{"compound": "amorphous SiO2 with 4.1 OH per nm²", "system": "reaction O-H* + RuCp2 → O-Ru(C5H5)* + CpH (RuCp2 = bis(cyclopentadienyl)ruthenium) at a full inhibitor layer of trimethoxy(propyl)silane (bound by Si(nPr)(OMe)3 + H* → SiC5H13O2* + CH4O; 2.8 per nm²), less one molecule per cell,, 1.45 nm² cell", "method": "HSE06-D3(BJ)//r2SCAN+rVV10", "remark": "not checked against measurements; one patch of a glass that a learned potential made; the slab has a lower form", "transition-state energy (relative to the separated reactants) [eV]": 2.05, "activation barrier (from the adsorbed state) [eV]": 2.79, "shift of the transition-state energy by the inhibitor (inhibited less uninhibited surface, each at its best site) [eV]": 1.27, "reaction energy (from the separated reactants to the adsorbed products) [eV]": 1.26, "reaction energy (from the separated reactants to the separated products) [eV]": 2.05}
{"compound": "pristine Ru(0001)", "system": "reaction [C5H14NSi]* + SiH(NMe2)3 → NMe2* + [C5H14NSi]SiH(NMe2)2* (SiH(NMe2)3 = tris(dimethylamino)silane) at a full inhibitor layer of (dimethylamino)trimethylsilane (bound by SiMe3(NMe2) → SiC5H14N* + ½ H2; 1.9 per nm²), A = 1.57 nm² per cell", "method": "r2SCAN+rVV10", "remark": "not checked against measurements; from a constrained structure, not a true saddle", "transition-state energy (relative to the separated reactants) [eV]": 3.73, "activation barrier (from the adsorbed state) [eV]": 4.31}
{"compound": "NH₂/NH-terminated amorphous Si₃N₄ (4.3 NH₂/nm², 4.3 NH/nm²)", "system": "reaction [C6H4S]H* + RuO4 → [C6H4S]ORuO2(OH)* at a full inhibitor layer of benzenethiol (bound by PhSH + NH2* → C6H5S* + NH3; 3.4 per nm²), A = 1.16 nm² per cell", "method": "optB88-vdW//r2SCAN+rVV10", "remark": "not checked against measurements; its edge-sharing tetrahedra may be unusually reactive; one patch of a glass that a learned potential made; the slab has a lower form", "transition-state energy (relative to the separated reactants) [eV]": 0.31, "activation barrier (from the adsorbed state) [eV]": 0.74, "reaction energy (from the separated reactants to the adsorbed products) [eV]": -1.31}
{"compound": "pristine W(110)", "system": "reaction Mo(C6H6)2 → C12H11Mo* + H* (by C-H scission) at a full inhibitor layer of acetylacetone (enol) (bound by Hacac → C5H7O2* + ½ H2; 2.7 per nm²), A = 1.48 nm² per cell", "method": "rev-vdW-DF2//r2SCAN+rVV10", "remark": "not checked against measurements; a structure isn't fully relaxed; the top may be a constrained point on the way into the layer", "transition-state energy (relative to the separated reactants) [eV]": 2.82, "shift of the transition-state energy by the inhibitor (inhibited less uninhibited surface, each at its best site) [eV]": 6.02}